Simulation summary

Q: What does optB88-vdW//rev-vdW-DF2 give for the reaction Mo((CH3)3CN)2(N(CH3)2)2* → Mo((CH3)3CN)2(N(CH3)2)* + N(CH3)2* on Mo(321) precovered with 3.0 N(CH3)2 per nm² (simulation cell of 1.67 nm² in the surface plane) (remark: the same calculation in rev-vdW-DF2 missed its lab check on clean surfaces' barriers; it binds differently on the clean surface)?
A: The energy of the transition state less that on the clean surface, both relative to the gas is 4.70 eV.

Q: What does optB88-vdW//rev-vdW-DF2 give for the reaction Ru(EtCp)2* + O* → Ru(EtCp)* + cyclo[C(CH2CH3)(O)CHCHCHCH]* on Ru(10-15) precovered with 5.9 O per nm² (simulation cell of 1.69 nm² in the surface plane) (remark: the same calculation in rev-vdW-DF2 missed its lab check on clean surfaces' barriers; the layer rearranges into a higher form than its reference, and a lower one may exist; the search may have missed a lower arrangement of the layer; only an estimate, as no saddle converged; the clean surface's cell may differ in width; the clean surface's value is doubtful)?
A: The energy of the transition state less that on the clean surface, both relative to the gas is 2.13 eV.